Simulation summary

ScAuSi (P-6m2), -1.5% biaxial strain in the (0001) plane
functional: PBEsol
remark: doubtful: the average over energy may be far from the value at the Fermi level itself, and can even change the other way
density of states within about 0.2 eV of the Fermi energy: 0.362 states/eV per atom

orthorhombic MoNb₃Ru₄ (Pmmm), at a pressure of 10 GPa
functional: PBEsol
density of states within about 0.2 eV of the Fermi energy: 1.241 states/eV per atom

monoclinic C₂Ge₄PbSi₅ (Cm)
functional: PET-OMat-S (machine-learned potential)
volume: 19.1 Å3/atom

BC8 C
functional: PBE0@PBE
theoretical direct band gap: 4.310 eV
lab value: C (diamond, Fd-3m): smallest direct gap = 7.3 eV (Γ25'v to Γ15c)

rutile SnO2 (P42/mnm)
functional: rigid-ion Morse (force field)
bulk elastic modulus: 214 GPa
lab value: bulk modulus = 203 GPa (polycrystal, 293 K, adiabatic)

monoclinic Br₅Cl₅Cs₂Sn₄ (Cm)
functional: PBEsol
remark: doubtful
hole effective mass mh* harmonically averaged over directions: 3.735 m_e

orthorhombic C₄NbSi₄Sn (Imm2)
functional: MACE-MPA-0 (machine-learned potential)
lowest zone-center optical phonon frequency (negative if imaginary): -77.82 1/cm

Cu2In5 (I4/mmm), at 8 GPa
functional: PET-OMat-S (machine-learned potential)
volume: 19.3 Å3/atom

rhombohedral AlNPSb (R3m), fixed GaAlNP cell
functional: PBE
density of states within about 0.2 eV of the Fermi energy: 0.293 states/eV per atom
mean magnitude of the group velocity on the Fermi surface: 6.016 10⁵ m/s

Pb4S2SeTe (Pm)
functional: PET-OMat-S (machine-learned potential)
remark: doubtful: it includes the strain energy of another functional's geometry
formation energy from the elements: -0.48 eV atom⁻¹

cubic AlCo₂Ga (Fm-3m)
functional: LDA
volume: 11.1 Å3/atom

hexagonal Al₃C₄Hf₂ (P6₃/mmc)
functional: r2SCAN
mass per unit volume: 7.678 g/cm^3
nearest-neighbor distance averaged over all atoms: 2.092 Å
cell length a: 3.320 Å
c-axis length: 22.02 Å
⟨d⟩ from the Hf site to its 6 NNs: 2.376 Å

NaLiS2 (P63/mmc), +1.5% biaxial strain in the (0001) plane
functional: WC
hole effective mass mh* harmonically averaged over directions: 0.756 m_e
energy difference ΔE with respect to the unstrained lattice: 1.932 meV atom⁻¹
average in-plane normal stress (+ tensile, − compressive): 1.024 GPa

W2SeTe3 (P3m1), -1.5% uniaxial strain along [1-100]
functional: rev-vdW-DF2
volume: 23.9 Å3/atom

YAlN2 (P4/mmm)
functional: LAK
volume: 12.3 Å3/atom

trigonal GeSSe (P3m1)
functional: LDA
bulk elastic modulus: 43 GPa